{"compound": "ScAl3", "space_group": "P63/mmc", "method": "r²SCAN", "single-crystal elastic constant C11 [GPa]": 136, "single-crystal elastic constant C12 [GPa]": 48.8, "single-crystal elastic constant C13 [GPa]": 71.4, "single-crystal elastic constant C33 [GPa]": 150, "single-crystal elastic constant C44 [GPa]": 81.4}
{"compound": "Nb3VMo", "space_group": "C2/m", "method": "r²SCAN", "single-crystal elastic constant C44 [GPa]": 58.2, "single-crystal elastic constant C55 [GPa]": 76.3, "single-crystal elastic constant C66 [GPa]": 63.6, "single-crystal elastic constant C15 [GPa]": 13.2, "single-crystal elastic constant C25 [GPa]": -22.5, "single-crystal elastic constant C35 [GPa]": 6.3}
{"compound": "Ag4Sn3Se8", "space_group": "R-3m", "method": "r2SCAN+rVV10", "single-crystal elastic constant C11 [GPa]": 87.6, "single-crystal elastic constant C12 [GPa]": 53.0, "single-crystal elastic constant C13 [GPa]": 38.3, "single-crystal elastic constant C33 [GPa]": 117, "single-crystal elastic constant C44 [GPa]": 7.2, "single-crystal elastic constant C14 [GPa]": 6.4}
{"compound": "Mg9InAl2", "space_group": "P4/mmm", "method": "r²SCAN", "single-crystal elastic constant C11 [GPa]": 77.1, "single-crystal elastic constant C12 [GPa]": 33.3, "single-crystal elastic constant C13 [GPa]": 31.4, "single-crystal elastic constant C33 [GPa]": 77.8, "single-crystal elastic constant C44 [GPa]": 29.2, "single-crystal elastic constant C66 [GPa]": 29.8}
{"compound": "Bi4MgO8", "space_group": "P-1", "method": "r²SCAN", "single-crystal elastic constant C44 [GPa]": 36.2, "single-crystal elastic constant C55 [GPa]": 39.6, "single-crystal elastic constant C66 [GPa]": 56.2, "single-crystal elastic constant C14 [GPa]": -11.6, "single-crystal elastic constant C15 [GPa]": 16.5, "single-crystal elastic constant C16 [GPa]": -20.4}
{"compound": "Ba6PtP", "space_group": "C2/m", "method": "r2SCAN+rVV10", "single-crystal elastic constant C44 [GPa]": 5.3, "single-crystal elastic constant C55 [GPa]": 11.3, "single-crystal elastic constant C66 [GPa]": 6.1, "single-crystal elastic constant C15 [GPa]": -2.9, "single-crystal elastic constant C25 [GPa]": 0.3, "single-crystal elastic constant C35 [GPa]": -1.1}
{"compound": "Ca3MgAu4", "space_group": "P4/mmm", "method": "r²SCAN", "single-crystal elastic constant C11 [GPa]": 85.0, "single-crystal elastic constant C12 [GPa]": 48.2, "single-crystal elastic constant C13 [GPa]": 49.0, "single-crystal elastic constant C33 [GPa]": 95.8, "single-crystal elastic constant C44 [GPa]": 22.3, "single-crystal elastic constant C66 [GPa]": 32.6}
{"compound": "C30H24CoN4O8", "space_group": "P-1", "method": "r2SCAN+rVV10", "single-crystal elastic constant C44 [GPa]": 11.7, "single-crystal elastic constant C55 [GPa]": 23.2, "single-crystal elastic constant C66 [GPa]": 12.3, "single-crystal elastic constant C14 [GPa]": 1.9, "single-crystal elastic constant C15 [GPa]": 8.0, "single-crystal elastic constant C16 [GPa]": -13.7}
{"compound": "BaRhIn", "space_group": "C2/m", "method": "r²SCAN", "single-crystal elastic constant C11 [GPa]": 48.9, "single-crystal elastic constant C12 [GPa]": 31.2, "single-crystal elastic constant C13 [GPa]": 20.3, "single-crystal elastic constant C22 [GPa]": 67.3, "single-crystal elastic constant C23 [GPa]": 27.7, "single-crystal elastic constant C33 [GPa]": 58.5}
{"compound": "Sr2Ag3Zn2", "space_group": "C2/m", "method": "r²SCAN", "single-crystal elastic constant C11 [GPa]": 59.2, "single-crystal elastic constant C12 [GPa]": 34.2, "single-crystal elastic constant C13 [GPa]": 24.5, "single-crystal elastic constant C22 [GPa]": 76.2, "single-crystal elastic constant C23 [GPa]": 43.7, "single-crystal elastic constant C33 [GPa]": 83.8}
{"compound": "MnN2S2", "space_group": "P-1", "method": "r2SCAN+rVV10", "single-crystal elastic constant C24 [GPa]": -2.1, "single-crystal elastic constant C25 [GPa]": 0.1, "single-crystal elastic constant C26 [GPa]": 0.2, "single-crystal elastic constant C34 [GPa]": 1.1, "single-crystal elastic constant C35 [GPa]": 1.8, "single-crystal elastic constant C36 [GPa]": 1.1}
{"compound": "LaCo6Si4", "space_group": "P-6m2", "method": "r²SCAN", "single-crystal elastic constant C11 [GPa]": 303, "single-crystal elastic constant C12 [GPa]": 94.6, "single-crystal elastic constant C13 [GPa]": 114, "single-crystal elastic constant C33 [GPa]": 289, "single-crystal elastic constant C44 [GPa]": 115}